{"compound": "NaCuCoO4", "space_group": "P2/m", "method": "r2SCAN+U", "plasma frequency ωp [eV]": 1.81, "root-mean-square Fermi velocity [×10⁵ m/s]": 1.80, "ρ0 × λ [×10⁻¹⁶ Ω m²]": 28.2, "ħω_p,min [eV]": 0.50, "ħω_p (max) [eV]": 2.43, "figure of merit ρλ along the optimal transport axis [×10⁻¹⁶ Ω m²]": 15.9}